Calculated properties

According to PET-OMAD-S (machine-learned potential), ScInN2 (space group R-3m) has an enthalpy of formation of -0.95 eV atom⁻¹.
According to PET-MAD-S 1.6 (machine-learned potential), Li3Cs2I5 (space group C2/m) has an enthalpy of formation of -1.67 eV atom⁻¹.
At the MACE-MPA-0+D3(BJ) (machine-learned potential) level, ZnPdCe2O6 (space group R-3) shows an enthalpy of formation of -2.35 eV atom⁻¹.
At the vdW-DF-cx level, Al2IrRu3Ta2 (space group P4mm) (remark: doubtful: it includes the strain energy of another functional's geometry) shows an enthalpy of formation of -0.65 eV atom⁻¹.
According to HSE06 hybrid DFT, Ga2LiNaTe4 (space group I-4) has an enthalpy of formation of -0.72 eV atom⁻¹.
According to DFT (PBEsol), Rb3AuCl2 (space group I4/mmm) has an enthalpy of formation of -1.32 eV atom⁻¹.
According to HSE06 hybrid DFT, Co4RhNb (space group F-43m) has an enthalpy of formation of -0.22 eV atom⁻¹.
At the PET-MAD-S 1.6 (machine-learned potential) level, Rb4BeP2 (space group R-3m) shows an enthalpy of formation of -0.48 eV atom⁻¹.
At the DFT-LDA level, K4Cu4Se3S (space group Imm2) (remark: doubtful: it includes the strain energy of another functional's geometry) shows an enthalpy of formation of -0.70 eV atom⁻¹.
At the SevenNet-0 (machine-learned potential) level, CdSr2O3 (space group P-3m1) shows an enthalpy of formation of -2.18 eV atom⁻¹.
According to DFT (PBEsol), Zn2CdBeTe4 (space group P-4m2) has an enthalpy of formation of -0.35 eV atom⁻¹.
At the DFT-LDA level, InNaRb2I4 (space group P2/m) shows an enthalpy of formation of -1.42 eV atom⁻¹.
According to SOGGA, Sc2PbTiO6 (space group R3) (remark: doubtful: it includes the strain energy of another functional's geometry) has an enthalpy of formation of -2.89 eV atom⁻¹.
According to RPA@r²SCAN, PtRu2W (space group P4/mmm) has an enthalpy of formation of -0.18 eV atom⁻¹.
At the revTPSS level, AlZr2Mg2 (space group I4/mmm) shows an enthalpy of formation of -0.20 eV atom⁻¹.
In experiments on CdSO4 (Pmn21), the formation enthalpy is -925.9 kJ/mol (298 K). At the r²SCAN+D4 level, CdSO4 (space group Cmcm) (remark: doubtful: it includes the strain energy of another functional's geometry) shows an enthalpy of formation of -1.59 eV atom⁻¹.